DFT results

Q: What does optB88-vdW//rev-vdW-DF2 give for H transfer from adsorbed CH3OH to the surface, leaving adsorbed CH3O, on Rh(111) already bearing 1.9 MeCp ligands per square nanometer (simulation cell of 1.57 nm² in the surface plane) (remark: the same calculation in rev-vdW-DF2 missed its lab check on clean surfaces' barriers; any barrier to entering the layer is left out)?
A: The energy of the transition state relative to the gas-phase reactant is 0.06 eV.

Task: estimate the optB88-vdW//rev-vdW-DF2 result for the conversion of adsorbed CH3OH to adsorbed CH2OH plus adsorbed hydrogen on Ir(211) covered beforehand by 1.6 hfac per nm² (1.82 nm² cell, hfac: hexafluoroacetylacetonate) (remark: the same calculation in rev-vdW-DF2 missed its lab check on clean surfaces' barriers; any barrier to entering the layer is left out).
Answer: energy of the transition state relative to the gas-phase reactant -0.84 eV

Q: What does RPBE//rev-vdW-DF2 give for the reaction Mo((CH3)3CN)2(N(CH3)2)2* → Mo(CH3C(CH2)(CH3)N)((CH3)3CN)(N(CH3)2)2* + H* on Mo(110) precovered with 4.6 CO per nm² (1.75 nm² cell) (remark: any barrier to entering the layer is left out)?
A: The energy of the transition state relative to the gas-phase reactant is 0.78 eV.